Simulation summary

Within HSE06, orthorhombic ZnGeN₂ [Pna2₁] (anion: N) is found to have a hydrolysis energy (forming NH₃) of -0.41 eV per H₂O.